Computed values

non-crystalline In–Ga–Zn oxide with [In]:[Ga]:[Zn] = 2:1:3, O atom (bonded to 1 Ga and 3 Zn; 3.13 Å from the defect) at an O vacancy (charge 0; the missing O was bonded to 1 In and 2 Zn; nearest metals Zn at 1.2 Å, In at 1.8 Å, Zn at 2.5 Å, Zn at 3.3 Å and Zn at 3.3 Å) | HSE06 on r2SCAN geometries (remark: such values missed their lab check; a learned potential made the glass) | quadrupole coupling C_Q of ¹⁷O: -2.61 MHz
0.5 ML O(3-fold hollow)/W(110)-(2×1), Cl atom (in Cl3Hf; bonded to Hf) of the adsorbed product of the step HfCl4 → HfCl3* + Cl*, adsorption density 0.88 nm⁻² | r2SCAN ΔSCF on r2SCAN+rVV10 geometries (remark: its lab check passed, but had no case like this; the product may have lower forms) | core-level Cl 2p3/2 binding energy (from the Fermi level, calibrated to one measured line): 199.07 eV
2×1-reconstructed (100) face of silicon with one hydrogen atom chemisorbed on every dimer atom, band of the rock of CH3 bonded to C (the lower in wavenumber of 2 such; 2 modes per cell) at the reacting site after the step Si-H* + Hf(MeCp)2Me(OMe) → Si-Hf(MeCp)2(OMe)* + CH4, cell area 1.2 nm² | DFT-PBEsol (remark: not checked against measurements; the product may have lower forms) | infrared intensity (per cell, field normal to the surface): 0.2 km/mol
step Si2H6* + Cl* -> SiH3SiH2* + HCl* on Si-terminated tetragonal MoSi2(112) at 4.8 Cl per nm² precoverage, surface cell area 1.24 nm² | r2SCAN+rVV10//rev-vdW-DF2 (remark: the same calculation in rev-vdW-DF2 missed its lab check on clean surfaces' barriers; the surface itself rearranges; the layer rearranges into a higher form than its reference, and a lower one may exist) | activation barrier from the separately adsorbed reactants: 1.35 eV | reverse activation barrier from the separately adsorbed products: 0.79 eV | energy of the transition state less that on the clean surface, both relative to the gas: 0.51 eV
ZrHfO4 (No. 7), La_Hf-F_O associate, alloy with ordered site occupancies, energetically preferred defect structure taken separately for each charge | DFT-r2SCAN (remark: the supercell may bias an open shell's anisotropy; not checked against measurements) | lowest principal value of the elastic dipole (positive if it expands the crystal) (charge -1, Fermi level at the valence band top): 15.8 eV | middle principal value of the elastic dipole (positive if it expands the crystal) (charge -1, Fermi level at the valence band top): 23.9 eV | highest principal value of the elastic dipole (positive if it expands the crystal) (charge -1, Fermi level at the valence band top): 27.8 eV
reactant complex of the gas-phase insertion SiH(N(CH3)2)3 + GeH2 → CH3N(CH3)Si(GeH3)(N(CH3)2)N(CH3)CH3, total electron spin 0 | ωB97M-V//ωB97X-D3(BJ) (remark: not checked against measurements) | enthalpy at 298 K relative to the separated reactants: -95.9 kJ/mol
water-induced Si–Ge bond scission in aqueous Si(GeH3)(OH)2-GeH3 (a molecular model of SiGe), associative reaction in pure water with 2 more waters included explicitly | r2SCAN-D4/SMD//B3LYP-D4 (remark: this method missed its lab check; ωB97M-V's barriers for Ge and SiGe are far above those from measured etch rates) | Gibbs energy barrier at 25 °C (largest rise from the reactants or any minimum reached first): 65.9 kJ/mol | log10 of the Eyring rate per bond in s⁻¹ (25 °C, in pure water): 1.2
Al2O3/Si(001), Si dangling bond (backed by two Si and one O) (charge 0; spin moment 1 μB; 0.6 Å into the Si from the interface; nearest its centre are Si at 0.0 Å, O at 1.7 Å and Si at 2.3 Å) in a stack | PBEsol on HSE06 geometries (remark: atoms' shifts narrowly missed their lab check; one small model of the interface) | initial-state Si 2p binding-energy shift caused by the defect (one atom 0.0 Å from the defect's centre): 0.29 eV | initial-state O 1s binding-energy shift caused by the defect (one atom 1.7 Å from the defect's centre): 0.10 eV | initial-state Si 2p binding-energy shift caused by the defect (one atom 2.3 Å from the defect's centre, the lower in value of 2 sorts there): 0.07 eV | initial-state Si 2p binding-energy shift caused by the defect (one atom 2.3 Å from the defect's centre, the higher in value of 2 sorts there): 0.14 eV | initial-state Si 2p binding-energy shift caused by the defect (one atom 3.2 Å from the defect's centre): 0.02 eV | initial-state O 1s binding-energy shift caused by the defect (one atom 3.2 Å from the defect's centre): 0.04 eV
Ge_Si near the interface of SiO2 with the polar (0001) and (000-1) faces of 4H-SiC, in 4H-SiC, 1.4 Å from C-face SiO2/4H-SiC(000-1) interface 2, site coordinated by 4 C | DFT-HSE06 (remark: one site in one model; shallow levels aren't counted) | stable charge across the gap of 4H-SiC: 0.00 e
one F atom replacing one O atom in amorphous In-Ga oxide (In:Ga atomic ratio 1:2), O site with Ga–O = 1.83 Å and In–O = 2.06, 2.15 Å before defect formation | HSE06 (relaxed in HSE06) (remark: a learned potential made the glass; not checked against measurements; one site in one model; it settled at another place or with other bonds; includes a lasting rearrangement of the glass) | Fermi level, counted upwards from the conduction band minimum, at which the ion takes two electrons and parts into a neutral O vacancy and a distant ion (charge +1): 0.12 eV
2H-AlN, Ag_Al defect, spin state with total moment 2 μB for defect charge 0 and 1 μB for defect charge -1 | DD-r2SCAN (remark: such values missed their lab check) | emission width at 0 K (electron capture at charge 0): 0.48 eV | emission width at 0 K (hole capture at charge -1): 0.46 eV
wurtzite ZnO (No. 186), Cu_Zn-Al_Zn associate, C1 geometry, q = 0 | DFT-r2SCAN (remark: the structure may be metastable in r2SCAN) | mean distance from Al to 4 O neighbours (for the defect's Al): 1.786 Å | net spin moment: 0 μB